Computed values

Task: estimate the hybrid DFT (HSE06) result for orthorhombic SrGaSb(110) [#62] (thickness t = 8.3 Å).
Answer: computed band gap 0.00 eV